DFT results

Formula  Space group  Case  Functional  Remark  Defect formation enthalpy ΔH_f [eV]
MgLuAlO₄  R3m  neutral vacancy on the O sublattice (V_{O}) (next to 1 Al), supercell size: 28 atoms, reference: pure elements  HSE06  doubtful: it includes the strain energy of another functional's geometry  6.73